According to PW6B95-D3(BJ)//ωB97X-D3(BJ), the gas-phase abstraction Rh(EtCp)(chd) + F → Rh(cyclo[C(CHCH3)CHCHCHCH])(chd) + HF (chd: 1,3-cyclohexadiene) (remark: the same calculation in ωB97M-V missed its lab check on transition metals' reaction enthalpies) has a reaction enthalpy at 298 K of -196.6 kJ/mol.

At the ωB97M-V//ωB97X-D3(BJ) level, the vapor-phase ligand metathesis of ScBr3 with GeH4 giving ScHBr2 and GeH3Br (remark: not checked against measurements) shows a reaction enthalpy at 298 K of 141.4 kJ/mol, a Gibbs energy of reaction at 100 °C and 1 bar of 129.7 kJ/mol, a Gibbs energy of reaction at 200 °C and 1 bar of 125.7 kJ/mol, a Gibbs energy of reaction at 300 °C and 1 bar of 121.6 kJ/mol and a Gibbs energy of reaction at 400 °C and 1 bar of 117.2 kJ/mol.

According to ωB97M-V//ωB97X-D3(BJ), the vapor-phase conversion of Si(CH3)3(N(CH3)2) to SiH(CH3)2(N(CH3)2) through ligand exchange with GeH4 (coproduct GeH3CH3) (remark: not checked against measurements) has a reaction enthalpy at 298 K of 21.1 kJ/mol, a Gibbs energy of reaction at 100 °C and 1 bar of 12.8 kJ/mol, a Gibbs energy of reaction at 200 °C and 1 bar of 10.6 kJ/mol, a Gibbs energy of reaction at 300 °C and 1 bar of 8.5 kJ/mol and a Gibbs energy of reaction at 400 °C and 1 bar of 6.3 kJ/mol.

At the r²SCAN-D4//ωB97X-D3(BJ) level, the ligand-exchange channel of the gas-phase ReCl5 + SiH3N(CH3)2 reaction leading to Re(N(CH3)2)Cl4 + SiH3Cl (remark: not checked against measurements; strong spin-orbit coupling is left out) shows a reaction enthalpy at 298 K of -99.6 kJ/mol.

At the CCSD(T)//ωB97X-D3(BJ) level, the gas-phase protolysis MoO2I2 + H2O2 → MoO2(OOH)I + HI (remark: the same calculation in ωB97M-V missed its lab check on transition metals' reaction enthalpies) shows a reaction enthalpy at 298 K of 21.3 kJ/mol.

At the PW6B95-D3(BJ)//ωB97X-D3(BJ) level, the gas-phase reaction Ru(acac)2(CO)2 + C6H5OH → Ru(OC6H5)(acac)(CO)2 + Hacac (second reactant: a molecular model of a phenolic hydroxyl; surface modeled: an oxidised carbon mask, or a resist; Hacac: acetylacetone (enol), acac: acetylacetonate) (remark: not checked against measurements; the new group bends back onto the metal, which a surface may not allow) shows a reaction enthalpy at 298 K of 108.7 kJ/mol.

According to r²SCAN-D4//ωB97X-D3(BJ), the gas-phase abstraction reaction of MoI4 with CH3 to give MoI3 and CH3I (remark: the same calculation in ωB97M-V missed its lab check on transition metals' reaction enthalpies) has a reaction enthalpy at 298 K of 15.1 kJ/mol.

At the PBE0-D3(BJ)//ωB97X-D3(BJ) level, the gas-phase protolysis Ru(CH3)Cp(CO)2 + CH3CH2OH → Ru(CH3CH2O)Cp(CO)2 + CH4 (remark: the same calculation in ωB97M-V missed its lab check on transition metals' reaction enthalpies) shows a reaction enthalpy at 298 K of 7.9 kJ/mol.

At the CCSD(T)//ωB97X-D3(BJ) level, the protolytic elimination of HBr from Ti(CH3O)3Br + CH3OH to form Ti(CH3O)4 in the gas phase (remark: the same calculation in ωB97M-V missed its lab check on transition metals' reaction enthalpies) shows a reaction enthalpy at 298 K of 36.6 kJ/mol.

At the r²SCAN-D4//ωB97X-D3(BJ) level, the gas-phase protolysis Ti(CH3)Cl3 + HI → Ti(CH3)Cl2I + HCl (remark: the same calculation in ωB97M-V missed its lab check on transition metals' reaction enthalpies) shows a reaction enthalpy at 298 K of 14.0 kJ/mol.

At the PBE0-D3(BJ)//ωB97X-D3(BJ) level, the gas-phase ligand exchange Cu(P(CH3)3)(acac) + BH3 → CuH(P(CH3)3) + BH2OC(CH3)(CHC(CH3)(O)) (acac: acetylacetonate) (remark: not checked against measurements) shows a reaction enthalpy at 298 K of -62.3 kJ/mol.

According to r²SCAN-D4//ωB97X-D3(BJ), the gas-phase protolysis ZrF4 + (CH3)2NNH2 → Zr(CH3N(CH3)NH)F3 + HF (remark: the same calculation in ωB97M-V missed its lab check on transition metals' reaction enthalpies) has a reaction enthalpy at 298 K of 56.5 kJ/mol.